First-principles data

Σ13 (510)[001] symmetric tilt grain boundary in diamond-cubic Si by DFT-PBEsol (remark: from thin grains and few k-points, so it can be tenths of an eV off; a lower structure may exist) => highest occupied level vs. bulk VBM -0.27 eV, lowest unoccupied level relative to the bulk conduction band minimum 0.06 eV
Σ75 (7-51)[11-2] symmetric tilt grain boundary in rock-salt MgO by DFT-r2SCAN (remark: from thin grains and few k-points, so it can be tenths of an eV off; the two grains' band edges are offset, which narrows the gap) => highest occupied level vs. bulk VBM 0.33 eV, lowest unoccupied level relative to the bulk conduction band minimum -0.95 eV
Σ3 (111)[1-10] symmetric tilt grain boundary in diamond-cubic C by DFT-PBEsol (remark: from thin grains and few k-points, so it can be tenths of an eV off) => highest occupied level vs. bulk VBM 0.05 eV, lowest unoccupied level relative to the bulk conduction band minimum 0.25 eV
(101) twin grain boundary in monoclinic HfO2 by DFT-PBEsol (remark: from thin grains and few k-points, so it can be tenths of an eV off) => highest occupied level vs. bulk VBM -0.03 eV, lowest unoccupied level relative to the bulk conduction band minimum 0.19 eV
the Σ13 (320)[001] symmetric tilt grain boundary in rutile TiO2 by DFT-PBEsol (remark: from thin grains and few k-points, so it can be tenths of an eV off; the two grains' band edges are offset, which narrows the gap; may depend on the cell's size) => highest occupied level vs. bulk VBM -0.18 eV, lowest unoccupied level relative to the bulk conduction band minimum -0.20 eV